Computed values

The (011) surface of ZrTiCr2Ge2 in Pmc21 was studied in r²SCAN, where its surface energy γ equals 1.88 J/m^2. The (116) surface plane of tetragonal CrRu₄Ga₃ in I4/mmm was studied in PBEsol, where its surface energy γ equals 2.37 J/m^2. Within r²SCAN, the (110) surface of ThScPt2 in Fm-3m is found to have a surface energy γ of 0.81 J/m^2. Within r2SCAN+rVV10, the (001) surface of TlSbSeS in P21/m is found to have a surface energy γ of 0.21 J/m^2. The (0001) surface plane of rhombohedral In₆ReO₁₂ in R3̄ was studied in r²SCAN, where its surface energy γ equals 0.75 J/m^2. Within r2SCAN+rVV10, the (311) surface of In5SnBi3 in P-43m is found to have a surface energy γ of 0.50 J/m^2. Within r2SCAN+rVV10, the (001) surface plane of monoclinic TlGaSe₂ is found to have a surface energy γ of 0.24 J/m^2. The (011) surface of CsTi3Bi3 in Immm was studied in r²SCAN, where its surface energy γ equals 0.25 J/m^2.